Computed values

AgCu2KNa2P2 (space group P2/c, No. 13) by r²SCAN -> shear modulus 21 GPa, Young's modulus 54 GPa